amorphous In-Zn oxide (In:Zn = 1:3), O atom (bonded to 2 In and 2 Zn; 3.88 Å from the defect) at an O vacancy (charge 0; the missing O was bonded to 1 In and 3 Zn; nearest metals Zn at 1.7 Å, Zn at 1.9 Å, In at 2.2 Å, Zn at 2.4 Å and Zn at 3.1 Å) | DFT-r2SCAN (remark: not checked against measurements; a learned potential made the glass; it may ionize in a larger cell; with the core hole its sign may differ) | initial-state O 1s binding-energy shift (relative to its element's mean in the defect-free film) 0.16 eV | initial-state O 1s binding-energy shift (relative to the same atom without the defect) 0.03 eV
InGaZnO4 quenched into the amorphous state at 3 K ps⁻¹, O atom (bonded to 1 In, 2 Ga and 1 Zn; 3.79 Å from the defect) at an O vacancy holding one H (charge +1; as H on metal; the missing O was bonded to 3 Ga; nearest metals Ga at 1.6 Å, Ga at 2.1 Å, Ga at 2.7 Å, Ga at 2.8 Å and In at 3.3 Å) | DFT-r2SCAN (remark: not checked against measurements; a learned potential made the glass; includes a lasting rearrangement of the glass; without the cell's charged background, about 0.2 eV higher per unit of positive charge; with the core hole its sign may differ) | initial-state O 1s binding-energy shift (relative to its element's mean in the defect-free film) 0.24 eV | initial-state O 1s binding-energy shift (relative to the same atom without the defect) -0.15 eV